First-principles data

formula & system & functional & remark & optical effective mass for E ∥ c (pure host, rigid bands, equal electron count) [m_0] & in-plane (⊥ c) electron optical mass for the rigid-band host at equal carrier concentration [m_0] \\
\hline
P63mc InN containing 2.0×10²¹ cm⁻³ of Sn_In substitutional defects (6.25% of In sites) & neutral dopants in a periodic supercell, undoped r2SCAN lattice parameters, without SOC & TASK on r²SCAN geometries & the same calculation in HSE06 missed its lab check & 0.498 & 0.539 \\
R3m-phase InGaZnO4 doped on the Zn site at La/(La + Zn) = 11.1 at.% (1.4×10²¹ La atoms/cm³) & crystalline, separate Ga and Zn layers, periodic dopants (q = 0), undoped r2SCAN cell, w/o SOC & LAK on r²SCAN geometries & the same calculation in HSE06 missed its lab check & 0.518 & 0.444 \\